Simulation summary

- InAl2P2Sb (P3m1), biaxial ε_∥ = +3.6%, (0001) plane: r²SCAN volume 26.2 Å³/atom
- LiTaRuGe (F-43m): SCAN volume 13.8 Å³/atom
- MgCd4Te5 (R3m): GGA-PBEsol volume 34.0 Å³/atom
- CdHg2MgTe4 (I-4): SG4 volume 34.1 Å³/atom